1. GaEt3 adsorbed on α-cristobalite SiO2(101) with 4.9 Si-CH3 per nm², molecularly adsorbed at 0.61 per nm²: r²SCAN+rVV10 shortest nonbonded distance from adsorbate Ga to surface H 2.41 Å, largest change in Ga-C bond length on adsorption 0.010 Å
2. gaseous N,N'-diisopropyl-N'',N''-dimethylguanidine (Hguan), N atom (bonded to H and 2 C), free molecule: PBEsol ΔSCF on r²SCAN+rVV10 geometries core-level N 1s binding energy (from the vacuum level, calibrated to one measured line) 404.69 eV, core-level N 1s binding-energy shift (relative to N bonded to 3 H in gaseous NH3) -0.83 eV
3. amorphous phase of In-Ga-Zn-O with 1:2:1 cation stoichiometry, O atom (bonded to 3 In and 1 Ga; 2.85 Å from the defect) at an O vacancy (charge +2; the missing O was bonded to 1 In, 2 Ga and 1 Zn; nearest metals Ga at 2.4 Å, Zn at 2.5 Å, In at 2.5 Å, Ga at 2.8 Å and Ga at 3.6 Å): LAK on r²SCAN geometries (remark: such values missed their lab check; a learned potential made the glass) quadrupole coupling C_Q of ¹⁷O -2.75 MHz
4. tetragonal BaAlGeF (P4/nmm), r2SCAN-optimized geometry: LAK + Boltzmann transport with a constant relaxation time (remark: the same calculation in r2SCAN missed its lab check on Hall coefficients for a constant mean free path; the mean Hall coefficient's sign depends on the scattering that is assumed; may not be converged; so anisotropic that a polycrystal's value can lie far from the mean; numerically unsure, as it hardly conducts in one direction) ordinary weak-field Hall coefficient at 295 K (negative if electron-like) (field along a) -49.0 ×10⁻¹⁰ m³/C, ordinary weak-field Hall coefficient at 295 K (negative if electron-like) (field along c) -16.8 ×10⁻¹⁰ m³/C, ordinary weak-field Hall coefficient at 295 K (negative if electron-like) (averaged over directions) -38.3 ×10⁻¹⁰ m³/C
5. diamond-cubic Ge (Fd-3m): HSE06 (partly with r²SCAN force constants) + 3- and 4-phonon and isotope scattering (remark: not checked against measurements) mean phonon scattering rate at 300 K (0.5 THz) 0.58 ns⁻¹, mean phonon scattering rate at 300 K (1 THz) 2.8 ns⁻¹, mean phonon scattering rate at 300 K (1.5 THz) 8.1 ns⁻¹, mean phonon scattering rate at 300 K (2 THz) 18 ns⁻¹, mean phonon scattering rate at 300 K (3 THz) 58 ns⁻¹, mean phonon scattering rate at 300 K (4 THz) 52 ns⁻¹
6. hexagonal GaN, Mn substitutional on Ga, minimum-energy configuration at every charge state: DD-r²SCAN (remark: not checked against measurements) lowest principal value of the elastic dipole (positive if it expands the crystal) (charge 0) -2.1 eV, middle principal value of the elastic dipole (positive if it expands the crystal) (charge 0) 4.2 eV, highest principal value of the elastic dipole (positive if it expands the crystal) (charge 0) 4.2 eV
7. aqueous cleavage of the Si-C bond of Si(OH)3-CH2OH (a cluster model of a low-k film, as made or after a plasma) by water, in pure water, 3 extra waters treated explicitly, associative pathway other than the most favorable one found: DLPNO-CCSD(T)/CBS//B3LYP-D4 plus ωB97M-V/SMD solvation (remark: this method missed its lab check) Gibbs energy barrier at 25 °C (largest rise from the reactants or any minimum reached first) 176.5 kJ/mol
8. (2×1)-reconstructed Si(100) surface with each dimer bearing one H and one OH, the latter always on the same side of the row, and then 3.4 × 10¹⁴ cm⁻² of Cl put in place of OH, recoil ejection of SiCl from the surface, 10.19 eV of recoil energy imparted along the outward normal to the entire SiCl moiety, attached via 3 Si–Si bonds with its Si lying 1.95 Å beneath the topmost atom, 1.18 nm² simulation cell, 0 K, single run: r²SCAN molecular dynamics kinetic energy of the SiCl along the normal (at 109.17 fs) 1.09 eV, kinetic energy of the SiCl along the normal (at 139.97 fs) 0.84 eV
9. Pca2_1 Hf0.5Zr0.5O2 (011) slab in vacuum (8 cation layers), polar axis c, Hf and Zr in alternate planes, at +1.5% biaxial strain, bare, faces named by its polarization as cut: r²SCAN+rVV10 (remark: not checked against measurements; the film left that phase as it relaxed, and what it became depends on the search) spacing between cation layers 7 and 8 (counted from the polarization's positive face) 1.080 Å
10. 4H-SiC, Al-B pair (Al_Si–B_Si), 4H polytype, charge -1, Cs symmetry, local vibrational mode: the highest of 3: r2SCAN meta-GGA (remark: may lie within the host's longitudinal optical band) harmonic wavenumber 972 cm-1, harmonic wavenumber (¹⁰B in place of ¹¹B at the defect's B) 992 cm-1
11. AsF2Br → AsFBr + F (gas phase): B2GP-PLYP-D3(BJ)//ωB97X-D3(BJ) (remark: not checked against measurements) bond dissociation energy at 0 K 4.65 eV
12. monoclinic HfO2 (P21/c), B on Hf's site, net spin 1 μB at charge 0 and 0 μB at charge -1: DD-r²SCAN (remark: it has rearranged away from the named sites; such values missed their lab check) vertical emission energy if radiative (electron capture at charge 0) 3.74 eV
13. wurtzite AlN with La on 16.7% of the cation sites, (0001) film at -3% biaxial strain, one quasi-random Al40La8N48 cell: r²SCAN+rVV10 mean Born effective charge of Al (perpendicular to c) 2.59 e, mean Born effective charge of Al (along c) 2.72 e, mean Born effective charge of La (perpendicular to c) 3.84 e, mean Born effective charge of La (along c) 4.07 e, mean Born effective charge of N (perpendicular to c) -2.80 e, mean Born effective charge of N (along c) -2.95 e
14. cubic W (Im-3m), Rh solute substituting for W at the screw dislocation with Burgers vector 1/2⟨111⟩, b = 1/2⟨111⟩, line direction ⟨111⟩, defect spacing of 8.2 Å along the line: RPBE on PBEsol geometries (remark: the same calculation in r2SCAN missed its lab check) binding energy to the dislocation (positive if they attract) 1.06 eV
15. one As atom replacing one Si atom 3.2 Å under the Si-terminated (110) face of Mo3Si: RPBE on rescaled rev-vdW-DF2 geometries (remark: the same calculation in rev-vdW-DF2 missed its lab check on pure metals) substitution energy (As taken from gaseous AsH3 minus 3/2 H2, Si returned to solid Si) 0.80 eV
16. AlN (wurtzite), B content 8.33% and Gd content 8.33% of cation sites, no applied stress, one SQS realization with cell contents Al40B4Gd4N48, uniformly poled (one domain): r2SCAN meta-GGA (remark: not checked against measurements) piezoelectric constant e33 1.64 C/m², piezoelectric constant e31 -0.43 C/m², piezoelectric constant e15 -0.31 C/m², piezoelectric constant e31,f of a clamped film -1.03 C/m²
17. PH(a) → H(a) + P(a) step on a hexagonal MoSi2(10-11) slab terminated by Si: rev-vdW-DF2 (remark: this method missed its lab check) activation barrier from the adsorbed reactant 0.02 eV
18. amorphous phase of In-Ga-Zn-O with 1:3:2 cation stoichiometry, O atom (bonded to 1 In, 2 Ga and 1 Zn; 2.75 Å from the defect) at an O vacancy holding two H (charge +2; as one H on metal and a hydroxyl; the missing O was bonded to 1 In, 1 Ga and 2 Zn; nearest metals Ga at 1.7 Å, Zn at 2.1 Å, Zn at 2.3 Å, In at 2.8 Å and Ga at 3.5 Å): HSE06 on r²SCAN geometries (remark: such values missed their lab check; a learned potential made the glass) quadrupole coupling C_Q of ¹⁷O 3.03 MHz
19. AlH2I adsorbed on Al-terminated RuAl(100): optB88-vdW//rev-vdW-DF2 (remark: the same calculation in rev-vdW-DF2 missed its lab check on binding energies) harmonic free energy of adsorption at 10 Pa (200 °C) -1.19 eV, harmonic free energy of adsorption at 10 Pa (300 °C) -0.91 eV, harmonic free energy of adsorption at 10 Pa (400 °C) -0.63 eV
20. beta-Si3N4, Mn substitutional on Si, overall spin moment 2 μB when the defect charge is +1, 3 μB when it is 0: DD-r²SCAN + one-dimensional multiphonon theory with HSE06 coupling (remark: from an extrapolated curve; such values missed their lab check badly, and real capture can be far faster) direct multiphonon capture cross-section at 300 K (hole capture at charge 0) 5.9e-15 cm²
21. hexagonal Ru (P6_3/mmc), coherent twin boundary with (10-12) as the twin plane: r2SCAN meta-GGA (remark: not checked against measurements) fault energy 981 mJ/m²
22. aqueous half-reaction [Fe(OH)4]⁻ + H⁺ + e⁻ ⇌ [Fe(OH)3(H2O)]⁻: ωB97M-V/C-PCM//B3LYP-D4 with no outer waters (remark: the same calculation in ωB97M-V/SMD missed its lab check) standard reduction potential vs SHE -0.03 V
23. OH-terminated amorphous InGaZnO4 (6.9 OH nm⁻²), C atom (in CO; bonded to O, and to O and In of the surface) of reacted CO (turned into CHO2 (with OH from the slab, on In and Zn)), adsorption density 0.86 nm⁻²: HSE06 ΔSCF on r²SCAN+rVV10 geometries (remark: not checked against measurements; one small patch, and a learned potential made the glass; the surface is metastable, as it has a lower form; other products may be lower; less sure, as electrons probably drifted into a level that the hole pulls down) core-level C 1s binding-energy shift (relative to C bonded to O in gaseous CO) -3.32 eV
24. amorphous In-Ga mixed oxide with a molar In-to-Ga ratio of 1:5, Ga atom (neighbours O at 1.81, 1.86, 1.87 and 1.89 Å; nearest metal In at 2.92 Å; 3.98 Å from the defect) at an O vacancy (charge +1; the missing O was bonded to 1 In and 2 Ga; nearest metals Ga at 1.9 Å, In at 2.2 Å, Ga at 2.4 Å, Ga at 3.4 Å and Ga at 3.7 Å): LAK on r²SCAN geometries (remark: a learned potential made the glass; this form is never the stable one in HSE06) net s spin on the atom (in its PAW sphere) 0.003 electrons, net p spin on the atom (in its PAW sphere) 0.002 electrons, net d spin on the atom (in its PAW sphere) 0.001 electrons